{"compound": "(10-10)-oriented LaPdTl surface", "space_group": "P-62m", "method": "r²SCAN", "surface energy σ [J m-2]": 1.03}
{"compound": "(10-12)-oriented LiBaP surface", "space_group": "P6_3/mmc", "method": "r2SCAN+rVV10", "surface energy σ [J m-2]": 0.75}
{"compound": "(210)-oriented As5Se8 surface", "space_group": "F-43m", "method": "r2SCAN+rVV10", "remark": "perhaps lowered by a distortion", "surface energy σ [J m-2]": 0.24}
{"compound": "(101)-oriented Ni7SnTa16O48 surface", "space_group": "P-1", "method": "r2SCAN+U", "remark": "perhaps lowered by a distortion", "surface energy σ [J m-2]": 1.22}
{"compound": "(211)-oriented Pd3S4 surface", "space_group": "Fd-3m", "method": "RPBE", "surface energy σ [J m-2]": 0.44}
{"compound": "Ag8GaAl2", "space_group": "P21/m", "system": "(100) surface", "method": "r²SCAN", "surface energy σ [J m-2]": 0.90}
{"compound": "(100)-oriented thallium magnesium chloride surface", "space_group": "Pnma", "method": "r2SCAN+rVV10", "surface energy σ [J m-2]": 0.41}
{"compound": "(110)-oriented SrBe8Cd7Si16As32 surface", "space_group": "I-4", "method": "r²SCAN", "remark": "perhaps lowered by a distortion", "surface energy σ [J m-2]": 0.68}
{"compound": "(001)-oriented Ca3Pd2Ga9 surface", "space_group": "Immm", "method": "r2SCAN+rVV10", "surface energy σ [J m-2]": 1.20}
{"compound": "(100)-oriented monoclinic Cu6Sn5 surface", "method": "r²SCAN", "surface energy σ [J m-2]": 0.90}
{"compound": "(112)-oriented Sc6Pt5 surface", "space_group": "Immm", "method": "r2SCAN+rVV10", "surface energy σ [J m-2]": 1.61}
{"compound": "(11-20)-oriented DyPt2In surface", "space_group": "P6_3/mmc", "method": "r²SCAN", "surface energy σ [J m-2]": 1.32}